Simulation summary

Compound & Space group & Case & Functional & Remark & Defect formation energy [eV] \\
\hline
CrIr2Rh & I4/mmm & neutral antisite rhodium on the chromium sublattice, 32-atom host supercell, chemical potentials taken from the elemental phases & DFT-PBEsol & - & 0.34 \\
Cs3AgF4 & Immm & neutral Cs vacancy (8-fold site), 32-atom cell, from the pure elements & hybrid DFT (HSE06) & doubtful: it includes the strain energy of another functional's geometry & 4.52 \\
Ca3SbBr3 & Pm-3m & neutral antisite bromine on the antimony sublattice, 28-atom host supercell, chemical potentials taken from the elemental phases & PET-OMat-S (machine-learned potential) & - & 0.65 \\
Ba5Pd2Sn & Fmmm & neutral hydrogen interstitial, 32-atom host supercell, chemical potentials taken from the elemental phases & PET-OMat-S (machine-learned potential) & - & -0.67 \\
Sc3NbPd12 & P4/mmm & neutral scandium vacancy (site 1 of 2), 32-atom host supercell, chemical potentials taken from the elemental phases & PET-OMat-S (machine-learned potential) & - & 4.73 \\
Ir6Zn5Ge & Cmmm & neutral zinc vacancy (site 3 of 3), 36-atom host supercell, chemical potentials taken from the elemental phases & r²SCAN+SOC & doubtful: it includes the strain energy of another functional's geometry & 2.46 \\
In5Ga2P6As & R3m & neutral In vacancy (site 1 of 5), 42-atom cell, from the pure elements & TM & doubtful: it includes the strain energy of another functional's geometry & 3.84 \\
LaYSbTe & R3m & neutral tellurium vacancy, 28-atom host supercell, chemical potentials taken from the elemental phases & DFT (r2SCAN) & - & 4.37 \\
ordered In0.5Ga0.5Se & P3m1 & neutral selenium vacancy (site 4 of 4), 32-atom host supercell, chemical potentials taken from the elemental phases & r²SCAN+D3(BJ) & - & 2.38 \\
ScMn4Al8 & I4/mmm & neutral manganese vacancy, 26-atom host supercell, chemical potentials taken from the elemental phases & SevenNet-0 (machine-learned potential) & - & 0.90 \\
NiCO5 & P1 & neutral oxygen interstitial, 35-atom host supercell, chemical potentials taken from the elemental phases & r²SCAN+rVV10 & doubtful: a missing or small moment may come from starting with too little spin, or none & 1.34 \\
TaMnRuGa & F-43m & neutral antisite ruthenium on the tantalum sublattice, 32-atom host supercell, chemical potentials taken from the elemental phases & DFT-PBEsol & - & 1.75 \\